Computed values

Hf2TiNi2Pd2As4 (Pm) / HSE06 with spin–orbit coupling / undoped Seebeck coefficient (300 K): 0 μV/K / undoped Seebeck coefficient (600 K): 1 μV/K / undoped Seebeck coefficient (900 K): -3 μV/K
Al8SbAs7 (F-43m) / HSE06 / electronic permittivity: 8.46 / refractive index: 2.91 / birefringence: 0.000 / reflectance below the gap: 0.239 / electronic polarisability: 64.5 Å³ per formula unit
Eu3As2S8 (R-3c), evaluated at temperature T = 300 K / r2SCAN+rVV10 / frequency below which heat is carried in 100 nm grains (50%): 36 cm-1 / frequency below which heat is carried in 100 nm grains (90%): 165 cm-1
β-YF3-type gadolinium fluoride / r²SCAN / formation energy: -4.41 eV/atom; vs experimental value: formation enthalpy -1691 kJ/mol (298 K)
CuInTeS (I212121), at 300 K / r2SCAN+rVV10 / frequency below which heat is carried in 100 nm grains (50%): 41 cm-1 / frequency below which heat is carried in 100 nm grains (90%): 81 cm-1
NH4Gd(C2O4)2·H2O (P2/c) / r2SCAN+rVV10 / mean on site force constant (N): 1008 N/m / mean on site force constant (H): 259 N/m / mean on site force constant (Gd): 263 N/m / mean on site force constant (C): 879 N/m / mean on site force constant (O): 446 N/m
Cu2HgSnTe2Se2 (C2), holes / r2SCAN with spin–orbit coupling (remark: The undoped crystal's own electrons and holes change the coefficient by 10 μV/K or more up to 10¹⁹ per cm³ at 300 K, up to 10²⁰ at 600 K and up to 10²⁰ at 900 K, and the second set's often at heavier doping and lower temperature too. Those values, of which some even have their sign reversed, hang on the overlap, and on giving electrons and holes the same relaxation time. r2SCAN can close a real gap. HSE06 gives these bands a gap of 0.27 eV) / highest power factor over relaxation time (300 K): 8.3 ×10¹⁰ W/(m K² s) / highest power factor over relaxation time (600 K): 28 ×10¹⁰ W/(m K² s) / highest power factor over relaxation time (900 K): 49 ×10¹⁰ W/(m K² s)
Ga2SbP (P-4m2), holes / HSE06 with spin–orbit coupling / Seebeck coefficient at 900 K (doping 1e+18 per cm³): 434 μV/K / Seebeck coefficient at 900 K (doping 1e+19 per cm³): 360 μV/K / Seebeck coefficient at 900 K (doping 1e+20 per cm³): 200 μV/K
Ca2N2F (C2/c) / r2SCAN with spin–orbit coupling (remark: The undoped crystal's own electrons and holes change the coefficient by 10 μV/K or more up to 10²¹ per cm³ at 300 K, up to 10²¹ at 600 K and up to 10²¹ at 900 K, and the second set's often at heavier doping and lower temperature too. Those values, of which some even have their sign reversed, hang on the overlap, and on giving electrons and holes the same relaxation time. r2SCAN can close a real gap. HSE06 gives these bands no gap) / undoped Seebeck coefficient (third, 300 K): 2 μV/K / undoped Seebeck coefficient (third, 600 K): 1 μV/K / undoped Seebeck coefficient (third, 900 K): 2 μV/K
Ca4Al6O12S (I-43m), CB electrons / r2SCAN with spin–orbit coupling / highest power factor over relaxation time (300 K): 2.8 ×10¹⁰ W/(m K² s) / highest power factor over relaxation time (600 K): 7.7 ×10¹⁰ W/(m K² s) / highest power factor over relaxation time (900 K): 14 ×10¹⁰ W/(m K² s)
Sc3SbTe3 (I4132) / r2SCAN+rVV10 / vibrational free energy (50 K): 25 meV/atom / vibrational free energy (100 K): 20 meV/atom / vibrational free energy (200 K): -3 meV/atom / vibrational free energy (298 K): -38 meV/atom / vibrational free energy (600 K): -187 meV/atom / vibrational free energy (1000 K): -445 meV/atom
calcium yttrium bismuth selenide CaYBiSe4 (P2/m) / r2SCAN+rVV10 and r2SCAN / electron Frohlich coupling: 1.54 / electron polaron binding: 38 meV / electron polaron mass: 0.69 m_e / hole Frohlich coupling: 1.42 / hole polaron binding: 34 meV / hole polaron mass: 0.57 m_e